First-principles data

hydroxylated low-quartz SiO2(0001) with 9.7 geminal Si-OH per nm², etch step (*O)SiF3 + HCl(g) → *OH + SiClF3(g) (HCl breaking the last Si-O back bond; once the site has reacted with 1 HF), 1.44 nm² cell by r2SCAN+rVV10 (remark: this method missed its lab check on barriers) → energy barrier from the adsorbed state 1.59 eV, ΔE_TS (relative to the separated reactants) 1.29 eV, barrier for the reverse step, starting from the adsorbed products 1.42 eV, max_(i<j) (E_j − E_i) along the reaction path, including desorption 1.59 eV